First-principles data

crystal  system  method  q_IAO(Rh) [e]  average OH ligand charge (IAO) [e]  mean IAO fragment charge per aquo ligand [e]  highest IAO charge on any H atom [e]
aqueous [Rh(OH)4(H2O)2]⁻ ion  octahedral, singlet  ωB97M-V/SMD//B3LYP-D4 with no outer waters  1.33  -0.65  0.14  0.428